Calculated properties

When NaCl3 (R-3m) is calculated with DFT-r2SCAN, the density ρ is 1.86 g/cm3, the ΔE vs. competing phases is 59 meV atom⁻¹ and the E_coh per atom is 2.29 eV atom⁻¹. We ran DFT-r2SCAN on double perovskite Lu2MnNiO6 and found that its density ρ is 8.89 g/cm3, its ΔE vs. competing phases is -22 meV atom⁻¹ and its E_coh per atom is 6.19 eV atom⁻¹.